DFT (r2SCAN) predicts that Nb2V2W3 (space group No. 12) has a resistivity times mean free path along worst axis of 11.0 ×10⁻¹⁶ Ω m² and a spin polarisation of current of 20 %.
DFT (r2SCAN) gives Au7Rb4Sn2 (space group No. 166) a resistivity times mean free path along worst axis of 57.2 ×10⁻¹⁶ Ω m².